Calculated properties

compound & space group & system & functional & isotropic ¹³C hyperfine coupling a [MHz] & axial ¹³C hyperfine coupling b (A∥ = a + 2b) [MHz] & net spin on the atom (in its Voronoi cell) [electrons] \\
\hline
4H-SiC & P63mc & H_i-Mg_Si, 4H polytype, charge 0, spin 1/2, on the quasi-cubic site of Si, about C1 symmetry, nucleus: C with 3 Si at 1.85 to 1.87 Å and 1 Mg at 2.07 Å, with the most spin & PBEsol on HSE06 geometries & 24.6 & 29.9 & 0.312 \\